First-principles data

With PBE+D3(BJ), we obtain for a slab model of the (11-20) surface of ordered Mg0.5Zn0.5O (≈8-Å-thick layer, film plane {110} in the underlying cubic frame) a calculated Eg (direct) of 2.076 eV.
Calculations on the (100) facet of WGeSi in No. 107 (film thickness 6.5 Å) with MACE-MPA-0 (machine-learned potential) yield a surface energy of 2.24 J m⁻².
With DFT (PBE), we obtain for the (100) facet of D022 zirconium trialuminide (film thickness 7.9 Å) a work function Φ of 4.18 eV. When ZrAl3 (phase not stated) is measured, the work function is 3.31 eV (1400 K, approximate).
Calculations on Cl substituting for O in Gd2O3 in Ia-3 (1 in 24) with r²SCAN+D4 (remark: doubtful: it includes the strain energy of another functional's geometry) yield an energy of substitution of 3.85 eV.